Calculated properties

4H-SiC in P63mc, As on Si's site next to a vacancy of C, on the hexagonal site of C and the hexagonal site of Si, net spin 1 μB at charge +2 and 0 μB at charge +1 | r²SCAN (remark: such barriers missed their lab check, and real ones can be far lower) | Marcus electron-capture barrier, q = +2 1.68 eV | classical hole capture barrier at charge +1 from the configuration coordinate diagram 0.01 eV | Marcus barrier height for hole trapping at the defect with charge +1 0.01 eV
diamond cubic Si in Fd-3m, Cr on Si's site, net spin 2 μB at charge 0 and 3 μB at charge -1 | DD-r2SCAN (remark: may be a broken-symmetry spin state; such barriers missed their lab check, and real ones can be far lower) | Marcus electron-capture barrier, q = 0 0.01 eV | Marcus barrier height for hole trapping at the defect with charge -1 1.04 eV
m-hafnium dioxide, Ir_i, total magnetic moment 0 μB for q = +3 and 1 μB for q = +2 | r²SCAN (remark: a lower electronic state was found; such barriers missed their lab check, and real ones can be far lower) | Marcus electron-capture barrier, q = +3 0.27 eV
alpha-quartz silicon dioxide in P3221, O_i–H_i, net spin moment: 1 μB for charge 0, 0 μB for charge -1, metastable defect configuration for charge 0 | DD-r2SCAN (remark: other motions may carry the capture; one vibration describes it poorly; such barriers missed their lab check, and real ones can be far lower) | Marcus electron-capture barrier, q = 0 0.90 eV
β-trisilicon tetranitride, O_i–H_i, net spin moment: 1 μB for charge 0, 0 μB for charge -1, metastable defect configuration for charge 0 | DD-r2SCAN (remark: one charge is never the lowest (negative U); from an extrapolated curve; such barriers missed their lab check, and real ones can be far lower) | Marcus electron-capture barrier, q = 0 2.38 eV | classical hole capture barrier at charge -1 from the configuration coordinate diagram 0.01 eV | Marcus barrier height for hole trapping at the defect with charge -1 0.01 eV
gallium(III) nitride, Ge_N, net spin moment: 3 μB for charge +2, 2 μB for charge +1, metastable defect configuration for charge +1 | DD-r2SCAN (remark: the carrier changes its orbital on the way; such barriers missed their lab check, and real ones can be far lower) | Marcus electron-capture barrier, q = +2 1.97 eV | classical hole capture barrier at charge +1 from the configuration coordinate diagram 0.15 eV | Marcus barrier height for hole trapping at the defect with charge +1 0.11 eV
alpha-Al2O3 in R-3c, Ca on Al's site, net spin 2 μB at charge +1 and 1 μB at charge 0 | DD-r2SCAN (remark: such barriers missed their lab check, and real ones can be far lower) | Marcus barrier height for hole trapping at the defect with charge 0 0.00 eV
monoclinic gallia, As_O, O site, CN = 4 (Ga), d_avg = 2.01 Å, M = 0 μB (q = +3), 1 μB (q = +2), metastable at q = +2 | HSE (remark: it has rearranged away from the named sites; one charge is never the lowest (negative U); the host also self-traps holes; from an extrapolated curve; such barriers missed their lab check, and real ones can be far lower) | Marcus barrier height for hole trapping at the defect with charge +2 0.42 eV